[r2SCAN] titanium vanadium nitride TiVN (space group Cmmm, No. 65): density of states within about 0.4 eV of the Fermi level = 0.703 states/eV per atom, energy of mixing from Ti2N and V2N in the P42/mnm structure = -0.747 meV/atom
[r2SCAN] Ta3Mo5 intermetallic (space group P4/mmm, No. 123), Vac_Ta^0 (site 2 of 2), 32 atoms/cell: mean outward shift of the defect site's first shell of neighbours = -0.052 Å, largest shift of a host atom = 0.052 Å
[LDA] Pb8Se3Te5 (space group Pmm2): calculated widest gap near the Fermi level = 0.425 eV, calculated gap between filled and empty levels = 0.425 eV
[PBEsol] HfZrMoRh intermetallic (space group P4mm, No. 99), Mo_Rh^0, 32 atoms/cell: density of states within about 0.4 eV of the Fermi level = 0.827 states/eV per atom